First-principles data

Within r2SCAN+U, Ag1 Mn2 O8 P2 in P-1, triclinic is found to have a modulus of rigidity of 30 GPa and a Young's modulus (Y) of 80 GPa.

Cl8 Mn2 Na3 in P-1, triclinic was studied in r2SCAN+U+rVV10, where its modulus of rigidity equals 11 GPa and its Young's modulus (Y) equals 28 GPa.

Within r2SCAN+rVV10, Reuss's bound at 300 K, Cd1 P2 Sr2 in Cmc2_1, orthorhombic is found to have a B_R (300 K, r2SCAN) of 46.6 GPa.

Ba6 O8 Th1 in Fm-3m, cubic was studied in harmonic phonons in HSE06 (as a correction to r2SCAN's), where its first moment of the normalized HSE06 phonon DOS equals 189 cm-1, its HSE06 zero-point energy equals 35.2 meV per atom, its lowest HSE06 vibrational wavenumber among modes doubling the primitive unit cell (imaginary modes listed as negative) equals 30.5 cm-1 and its upper limit of the phonon spectrum calculated with HSE06 equals 540 cm-1.